{"formula": "AlSb (F-43m) with a substitutional cadmium concentration of 1.1×10²¹ cm⁻³ (6.25% of the aluminum sublattice)", "case": "neutral dopants in a periodic supercell, lattice constants fixed at the undoped r2SCAN+rVV10 values, without SOC", "xc": "LAK on r²SCAN geometries", "remark": "not checked against measurements", "hole Fermi energy measured down from the top of the valence band [eV]": 0.242, "distance of the Fermi level below the bottom of the conduction band [eV]": 1.795}
{"formula": "AlSb (F-43m) with Zn replacing 3.12% of the Al atoms (5.4×10²⁰ cm⁻³)", "case": "neutral dopants in a periodic supercell, lattice constants fixed at the undoped r2SCAN+rVV10 values, without SOC", "xc": "LAK on r²SCAN geometries", "remark": "not checked against measurements", "depth of the Fermi level below the VBM (pristine host, same hole density, compensating jellium) [eV]": 0.180}